TiIrP (101̄0) surface [P6̄2m, hexagonal], film 5.4 angstroms in thickness by r2SCAN -> mean NN distance 2.417 Å, z_max − z_min of the slab's atomic positions 3.904 Å, shortest interatomic distance d_min 2.368 Å